Simulation summary

formula	space group	theory	remark	result
CaGaSbO5	C2/c	r²SCAN	has imaginary modes	lowest phonon frequency ω_min (imaginary shown as negative) -16 cm⁻¹; maximum phonon frequency 835 cm⁻¹
Ag2HfP2O8	P-3	r²SCAN	has imaginary modes	lowest phonon frequency ω_min (imaginary shown as negative) -39 cm⁻¹; maximum phonon frequency 1219 cm⁻¹; highest longitudinal-optic mode frequency at the Brillouin zone centre 1219 cm⁻¹
Sn3Co	Cmce	r²SCAN	has imaginary modes	lowest phonon frequency ω_min (imaginary shown as negative) -13 cm⁻¹; maximum phonon frequency 206 cm⁻¹
W2VSe2S4	P3m1	r²SCAN+rVV10	has imaginary modes	lowest phonon frequency ω_min (imaginary shown as negative) -10 cm⁻¹
SbSI	Pnma	r²SCAN+rVV10	has imaginary modes	lowest phonon frequency ω_min (imaginary shown as negative) -9 cm⁻¹; maximum phonon frequency 326 cm⁻¹; highest longitudinal-optic mode frequency at the Brillouin zone centre 326 cm⁻¹
ScAg3Y2S6	C2/m	r²SCAN	has imaginary modes	lowest phonon frequency ω_min (imaginary shown as negative) -34 cm⁻¹; maximum phonon frequency 364 cm⁻¹; highest longitudinal-optic mode frequency at the Brillouin zone centre 364 cm⁻¹
ZrSrO3	Cmcm	r²SCAN	has imaginary modes	lowest phonon frequency ω_min (imaginary shown as negative) -82 cm⁻¹; maximum phonon frequency 800 cm⁻¹
SrLaAuSe3	Cmcm	r²SCAN+rVV10	has imaginary modes	lowest phonon frequency ω_min (imaginary shown as negative) -16 cm⁻¹; maximum phonon frequency 197 cm⁻¹; highest longitudinal-optic mode frequency at the Brillouin zone centre 197 cm⁻¹
CoRuF5	C2/c	r²SCAN+U	has imaginary modes	lowest phonon frequency ω_min (imaginary shown as negative) -40 cm⁻¹; maximum phonon frequency 674 cm⁻¹; highest longitudinal-optic mode frequency at the Brillouin zone centre 674 cm⁻¹
VMg6O8	Fm-3m	r²SCAN+U	has imaginary modes	lowest phonon frequency ω_min (imaginary shown as negative) -283 cm⁻¹; maximum phonon frequency 718 cm⁻¹; highest longitudinal-optic mode frequency at the Brillouin zone centre 712 cm⁻¹
GaNiLa2O6	C2/m	r²SCAN+U	has imaginary modes	lowest phonon frequency ω_min (imaginary shown as negative) -34 cm⁻¹; maximum phonon frequency 702 cm⁻¹
MoGaSrO5	C2/c	r²SCAN+U	has imaginary modes	lowest phonon frequency ω_min (imaginary shown as negative) -243 cm⁻¹; maximum phonon frequency 821 cm⁻¹
Cr2SrTl2O8	R-3m	r²SCAN	has imaginary modes	lowest phonon frequency ω_min (imaginary shown as negative) -64 cm⁻¹; maximum phonon frequency 996 cm⁻¹; highest longitudinal-optic mode frequency at the Brillouin zone centre 996 cm⁻¹
Mo2WS6	P-6m2	r²SCAN+rVV10	has imaginary modes	lowest phonon frequency ω_min (imaginary shown as negative) -12 cm⁻¹; maximum phonon frequency 473 cm⁻¹
PdY2SrO5	P4/mbm	r²SCAN	has imaginary modes	lowest phonon frequency ω_min (imaginary shown as negative) -96 cm⁻¹; maximum phonon frequency 748 cm⁻¹; highest longitudinal-optic mode frequency at the Brillouin zone centre 747 cm⁻¹
GaAgCaF6	P-31c	r²SCAN	has imaginary modes	lowest phonon frequency ω_min (imaginary shown as negative) -21 cm⁻¹; maximum phonon frequency 540 cm⁻¹; highest longitudinal-optic mode frequency at the Brillouin zone centre 540 cm⁻¹
BaYMnSe4	P-1	r²SCAN+rVV10	has imaginary modes	lowest phonon frequency ω_min (imaginary shown as negative) -19 cm⁻¹; maximum phonon frequency 283 cm⁻¹; highest longitudinal-optic mode frequency at the Brillouin zone centre 282 cm⁻¹
Ga2(SO4)(TeO3)(OH)2	P21/m	r²SCAN+rVV10	has imaginary modes	lowest phonon frequency ω_min (imaginary shown as negative) -37 cm⁻¹; maximum phonon frequency 3699 cm⁻¹; highest longitudinal-optic mode frequency at the Brillouin zone centre 3699 cm⁻¹
Y2BiWO8	Cmmm	r²SCAN	has imaginary modes	lowest phonon frequency ω_min (imaginary shown as negative) -472 cm⁻¹
SmH3	P-3c1	r²SCAN	has imaginary modes	lowest phonon frequency ω_min (imaginary shown as negative) -173 cm⁻¹
BiVSbO6	C2/c	r²SCAN+U	has imaginary modes	lowest phonon frequency ω_min (imaginary shown as negative) -57 cm⁻¹; maximum phonon frequency 706 cm⁻¹; highest longitudinal-optic mode frequency at the Brillouin zone centre 706 cm⁻¹
Ag5Cl2F3	C2/m	r²SCAN	has imaginary modes	lowest phonon frequency ω_min (imaginary shown as negative) -12 cm⁻¹; maximum phonon frequency 306 cm⁻¹; highest longitudinal-optic mode frequency at the Brillouin zone centre 306 cm⁻¹
Fe3Na5F14	P21/c	r²SCAN+U	has imaginary modes	lowest phonon frequency ω_min (imaginary shown as negative) -48 cm⁻¹; maximum phonon frequency 625 cm⁻¹; highest longitudinal-optic mode frequency at the Brillouin zone centre 624 cm⁻¹
Cu3K4Br10	I4/mmm	r²SCAN+rVV10	has imaginary modes	lowest phonon frequency ω_min (imaginary shown as negative) -72 cm⁻¹